Computed values

| compound | space group | system | method | remark | result |
|---|---|---|---|---|---|
| Ta3HfN6 | P21/m, #11 | - | DFT-HSE06 | - | D(E) averaged from about 0.4 eV below to about 0.4 eV above EF 0.175 states/eV per atom |
| HfInAgS3(110) surface | Cmcm, #63 | 10.5 Å film | MS0 | - | IP 5.3 eV |
| Ni4Cu2Pt | P-1, #2 | - | DFT (LDA) | - | net magnetic moment μ 0.3 μB per atom |
| Pd3V2(110) surface | Cmcm, #63 | 8.9 Å film | DFT-r2SCAN | - | mean nearest-neighbor separation 2.541 Å; distance between the top and bottom atomic planes of the slab 7.945 Å; shortest interatomic contact 2.458 Å |
| Al14CdCaSr4 | I-42m, #121 | - | DFT-r2SCAN | - | density 3.100 g/cm^3; mean nearest-neighbor separation 2.832 Å; cell length a 6.387 Å; length of lattice vector c 23.13 Å; mean Ca–neighbor distance (8 nearest neighbors) 3.045 Å; mean Cd–neighbor distance (8 nearest neighbors) 2.953 Å |
| IrLa2Ge3 | Fmmm, #69 | Fe at the Ir position (Fe(Ir)), 1 in 4 | DFT-PBEsol | - | ΔE_sub 1.3 eV |
| Mo2V | Cmcm, #63 | neutral vanadium monovacancy (v(V)), 36-atom cell, Mo-rich | BEEF-vdW | doubtful: it includes the strain energy of another functional's geometry | E_f 3.3 eV |
| BiCa4Te2Br(100) surface | I4/mmm, #139 | 12.5 Å film | r²SCAN+D3(BJ)-ATM+SOC | doubtful: it includes the strain energy of another functional's geometry | surface energy σ 0.5 J/m2 |
| Ga7P3Sb4 | Cm, #8 | B at the Ga position (B(Ga)) (site 1 of 7), 1 in 21 | ωB97X | - | calculated widest band gap in the vicinity of the Fermi level 4.554 eV; calculated HOMO-LUMO energy gap ΔEHL 4.554 eV |
| Nb4N5(100) surface | I4/m, #87 | 3.4 Å film | DFT-PBEsol | - | E_vac − EF 3.0 eV |
| GaAcF6 | R-3m, #166 | - | PET-MAD-S 1.6 (machine-learned potential) | - | elastic tensor component C44 41.13 GPa; VRH Poisson's ratio 0.289; longitudinal sound speed in the polycrystalline material 5.109 km/s; transverse acoustic velocity vT in polycrystalline form 2.785 km/s; Debye temperature from elastic constants 396.6 K |
| Ag2MgSiSSe3 | Cm, #8 | - | DFT-HSE06 | - | shortest interatomic contact 2.144 Å |
| Ga5Sc4Ca(110) surface | P4/mmm, #123 | 7.1 Å film | DFT-r2SCAN | - | calculated bandgap energy 0.0 eV |
| K2Li3I5 | C2/m | Mg substituting for Li (4-fold site), 1 in 9 | r²SCAN+rVV10 | - | calculated widest band gap in the vicinity of the Fermi level 3.039 eV; calculated HOMO-LUMO energy gap ΔEHL 0.971 eV |
| HgCaBr2(11-20) surface | R-3m, #166 | 10.4 Å film | DFT-HSE06 | - | CBM depth below vacuum 2.1 eV |
| BaSrTlInI6 | R3 | - | DFT-PBEsol | - | transverse acoustic velocity vT in polycrystalline form 0.776 km/s; Debye temperature from elastic constants 72.46 K |